DFT results

| compound | space group | system | theory | remark | semilocal electron affinity [eV] | semilocal ionisation energy [eV] |
|---|---|---|---|---|---|---|
| bismuth gallium selenide BiGaSe | Pnma, #62 | (001)-oriented surface | r²SCAN+rVV10 | - | 4.26 | 5.04 |
| Bi2MoO6 | C2/m | (110) surface | r²SCAN+rVV10 | about 1.1 eV more on a face of like energy; the crystal distorts in a learned potential | 4.31 | 6.07 |